DFT results

compound; symmetry; system; method; result
Mg2AsI; R3m; (11-20) surface, 8.9 Å film; DFT (PBE); "average nearest-neighbor distance ⟨d_NN⟩ 2.609 Å; distance between the top and bottom atomic planes of the slab 7.434 Å; closest atom–atom distance 2.469 Å"
argutite (GeO2); -; (001) facet, 5.8 Å film; DFT (PBE); surface energy γ 1.0 J/m²
Zr6FeTe2; P31m; Se substituting for Te, 1 in 6; DFT (r2SCAN); "unit-cell edge length a 7.768 Å; length of lattice vector c 3.591 Å; average nearest-neighbor distance at the 9-coordinate dopant site 2.928 Å; relative change in mean atomic volume -1.402 %"
Ga2In3As5; Cm; neutral As vacancy (site 4 of 5), 40-atom cell, from the pure elements; DFT (r2SCAN); energy of formation 2.9 eV